First-principles data

| Formula | System | Theory | Remark | Relative electronic energy of the septet state (quintet = 0) [eV] |
|---|---|---|---|---|
| gaseous Mn(OH)(hfac)⁻ | quintet, anion of: (hexafluoroacetylacetonato)(hydroxo)manganese | ωB97M-V//ωB97X-D3(BJ) | spin-contaminated | 0.18 |